First-principles data

- SiCl2(ads) → SiCl(ads) + Cl(ads) on CoSi2(111) (Si termination, Si precoverage 16.1 nm⁻²), in-plane cell area 1.12 nm²: optB88-vdW//rev-vdW-DF2 (remark: the same calculation in rev-vdW-DF2 missed its lab check on clean surfaces' barriers) activation energy from the adsorbed reactant 0.56 eV, activation energy of the reverse reaction from the separately adsorbed products 0.74 eV, E_TS − E(gas-phase reactant) -1.13 eV, transition-state energy relative to that on the clean surface, both referenced to the gas phase 0.32 eV
- surface reaction AlF(ads) + H(ads) → Al(ads) + HF(ads) on Mo(110): harmonic transition-state theory on optB88-vdW//rev-vdW-DF2 (remark: the same calculation in rev-vdW-DF2 missed its lab check on barriers) log₁₀(k_1/s⁻¹), forward step, per site with θ = 1 for each adsorbed reactant, T = 200 °C -13.0, log₁₀(k_1/s⁻¹), forward step, per site with θ = 1 for each adsorbed reactant, T = 300 °C -8.2, log₁₀(k_1/s⁻¹), forward step, per site with θ = 1 for each adsorbed reactant, T = 400 °C -4.9, log10 of the backward rate constant in site⁻¹ s⁻¹ at 300 °C and unit coverages 12.4